crystal & method & remark & log10(k$_{f}$/s⁻¹) at 200 °C & log10(k$_{f}$/s⁻¹) at 300 °C & log10(k$_{f}$/s⁻¹) at 400 °C & log10(k$_{rev}$/s⁻¹) at 300 °C, per site at unit coverages \\
\hline
dissociation of adsorbed PH$_{2}$ into adsorbed PH and H on Ru(0001) & harmonic transition-state theory on RPBE//rev-vdW-DF2 & the saddle is mainly another motion than the bond's breaking & 10.0 & 10.5 & 10.8 & 5.4 \\